DFT results

Crystal & Case & Theory & Remark & Minimum bond distance r$_{min}$(Zr–O) [Å] & Distance from Zr to its farthest bonded O neighbor [Å] & Zr(surface)-Cl(adsorbate) bond distance [Å] \\
\hline
hydroxylated monoclinic ZrO2(-111), with 4.5 bridging OH per nm² & surface Zr atom (bonded to 6 O, and to Cl of the adsorbate; 1.5 Å below the adsorbate-free surface's top heavy atom) beside reacted SiMe3Cl (split into C3H9Si (on O) and Cl (on Zr)), coverage 0.75 per nm² & r2SCAN+rVV10 & other products may be lower & 2.06 & 2.33 & 2.66 \\